| compound | space group | functional | shear modulus [GPa] | E-modulus [GPa] |
|---|---|---|---|---|
| V8O9 | R-3c, rhombohedral | r2SCAN+U | 101 | 254 |
| monoclinic BiCrO3 | - | r2SCAN+U | 83 | 208 |